crystal; symmetry; theory; result
KHTeOF4; P2_1, No. 4; HSE06 hybrid DFT; "calculated minimum vertical gap between the valence and conduction bands 6.97 eV; calculated SOC-corrected band gap 6.69 eV; calculated minimum direct band gap with spin-orbit coupling 6.88 eV"
BaMg2AgAu; I4mm, No. 107; r2SCAN meta-GGA; "Ba 5d partial density of states at the Fermi level per eV per Ba atom 0.79; Ag 4d partial density of states at the Fermi level per eV per Ag atom 0.031; Au 5d partial density of states at the Fermi level per eV per Au atom 0.046"
Rb2Cu3PdF12; R-3m; r2SCAN+U; "occupation n_4p per Rb atom 6.0; mean energy of the filled rubidium 4p states measured from the valence band edge -8.28 eV; occupation n_3d per Cu atom 9.1; mean energy of the filled copper 3d states measured from the valence band edge -2.53 eV; occupation n_4d per Pd atom 7.6; mean energy of the filled palladium 4d states measured from the valence band edge -3.53 eV"
C18H15ClN4O2; P-1, No. 2; r2SCAN+rVV10 shifted to the HSE06 gap; "long-wavelength refractive index 2.08; ε_∞ 4.32; refractive index at 589 nm 2.67; birefringence Δn at long wavelengths 0.974; birefringence at 589 nm 2.120; direct optical absorption onset E_onset at 1 μm⁻¹ 2.20 eV"